DFT results

With r2SCAN+rVV10, we obtain for Li<sub>2</sub>TeO<sub>3</sub> (lithium tellurite) in #15 a m*<sub>DOS</sub>,h of 5.8 m_0, a N<sub>V</sub> (300 K) of 3.5e+20 cm^-3 and an energy separation ΔE to the next valence band of 0.00 eV.

With r2SCAN, we obtain for TmAuAl in #62 a B<sub>0</sub> of 109 GPa.

Calculations on CeCd3 in Fm-3m with r2SCAN yield a net spin moment of 0.0 μB per atom.

With r2SCAN, we obtain for SrY2Si6 in P6/mmm an electric field gradient V<sub>zz</sub> at Sr of 1.04 ×10²¹ V/m², an asymmetry parameter η of the Sr EFG tensor of 0.00, an absolute value of eQV_zz/h at the strontium nucleus of 7.68 MHz, a max. NQR freq. (Sr) of 1.28 MHz, an electric field gradient V<sub>zz</sub> at Y of -1.86 ×10²¹ V/m² and an asymmetry parameter η of the Y EFG tensor of 0.00.

With r2SCAN, we obtain for PdCu<sub>3</sub>Al<sub>2</sub> in #70 an absolute value of eQV_zz/h at the aluminum nucleus of 1.42 MHz and a max. NQR freq. (Al) of 0.377 MHz.

Calculations on YGeS<sub>3</sub> in #14 with r2SCAN yield an average partial charge on yttrium by Bader partitioning of 2.07 e, an average partial charge on germanium by Bader partitioning of 1.05 e and an average partial charge on sulfur by Bader partitioning of -1.04 e.

With r2SCAN, we obtain for BeMnSe2 in I-42d a distance to the convex hull of 30 meV per atom, a cohesion energy of 3.93 eV atom⁻¹ and a volumetric mass density of 4.45 g cm⁻³.

With r2SCAN, we obtain for Ta6VMn5 in Cmmm a saturation magnetic polarisation J<sub>s</sub> of 0.11 T and a spin polarization P at the Fermi energy of -50 %.

Calculations on LaCu<sub>2</sub>In<sub>3</sub> in #191 with r2SCAN yield a Cu–In nearest-neighbor distance of 2.73 Å and a La–Cu nearest-neighbor distance of 3.41 Å.

With r2SCAN+rVV10, we obtain for CrO<sub>2</sub>F<sub>2</sub> (chromyl fluoride) in #14 a C44 of 16.9 GPa, a C55 of 21.1 GPa, a C66 of 15.6 GPa, a C15 of 0.4 GPa, a C25 of -1.1 GPa and a C35 of -8.2 GPa.

With r2SCAN, we obtain for Y<sub>2</sub>AgIn<sub>2</sub> in #38 a B<sub>0</sub> of 66 GPa.

With r2SCAN, we obtain for ScTa2B6 in P6/mmm a C11 of 631 GPa, a C12 of 91.3 GPa, a C13 of 153 GPa, a C33 of 462 GPa and a C44 of 261 GPa.

With r2SCAN, we obtain for CaCu in #62 a real part of the dielectric function at 633 nm of -10 and an optical dielectric constant (imaginary part, 633 nm) of 10.

Calculations on Na4Nd3TmS8 in R-3m with r2SCAN shifted to the HSE06 gap yield a static refractive index n(0) of 2.24, an ε<sub>∞</sub> of 5.00, a n(589 nm) of 2.35, a static electronic birefringence of 0.124, an optical birefringence at 589 nm of 0.154 and an Abbe number of 14.

Calculations on YNbAl in #129 with r2SCAN yield an average partial charge on yttrium by Bader partitioning of 1.51 e, an average partial charge on niobium by Bader partitioning of -0.11 e and an average partial charge on aluminum by Bader partitioning of -1.40 e.

With r2SCAN+U+rVV10, we obtain for MnBrCl<sub>2</sub> in #12 a distance to the convex hull of 99 meV per atom and a volumetric mass density of 3.42 g cm⁻³.

With r2SCAN, we obtain for Rb<sub>2</sub>Zn<sub>3</sub>PtF<sub>12</sub> in #166 a distance to the convex hull of 55 meV per atom, a cohesion energy of 3.67 eV atom⁻¹, a volumetric mass density of 4.59 g cm⁻³ and a formation energy with SOC of -2.444 eV atom⁻¹.

With r2SCAN+rVV10, we obtain for InSnF<sub>3</sub> in #63 an average partial charge on indium by Bader partitioning of 0.93 e, an average partial charge on tin by Bader partitioning of 1.50 e and an average partial charge on fluorine by Bader partitioning of -0.81 e.

Calculations on C<sub>8</sub>H<sub>8</sub>Br<sub>2</sub>CoN<sub>2</sub>S<sub>2</sub> in #15 with r2SCAN+rVV10 yield a linear pressure coefficient of E<sub>g</sub> of -89.3 meV/GPa, a calculated band gap volume deformation potential of 1.12 eV, a calculated direct-gap volume deformation potential a<sub>V</sub> of 0.72 eV, a volume scaling exponent of the magnetic moment of 0.06 and a B of 12.6 GPa.

With r2SCAN+rVV10, we obtain for K<sub>2</sub>Sc<sub>2</sub>Bi<sub>2</sub>Se in #139 a real part of the dielectric function at 633 nm of 9.4 and an optical dielectric constant (imaginary part, 633 nm) of 9.3.

Calculations on h-yttrium orthoferrite in #194 with r2SCAN+U yield a maximum integrated spin magnetization within an atomic sphere of 3.87 μ_B.

With r2SCAN+U+rVV10, we obtain for CuFeCl5 in P-1 a hole eff. mass (27° from [111]) of 3.2 m_0, a hole eff. mass (5° from [1−1−1]) of 6.6 m_0 and a hole eff. mass (4° from [1−11]) of 10 m_0.

Calculations on Y<sub>3</sub>Pt<sub>7</sub>Cu<sub>2</sub> in #166 with r2SCAN yield a bare intraband plasma frequency ħω_p of 2.89 eV, a smallest principal value of unscreened ħω_p of 2.75 eV, a Q<sub>LSP</sub> (−ε′/ε″) at 633 nm of 0.07, an opaque-surface solar absorptance α<sub>sol</sub> of 38 %, a T<sub>lum</sub> (film thickness 10 nm) of 19 % and a hyperbolic spectral bandwidth Δ(ħω) of 0.00 eV.

With r2SCAN+U, we obtain for MoP4O12 in C2/c a B<sub>0</sub> of 42 GPa.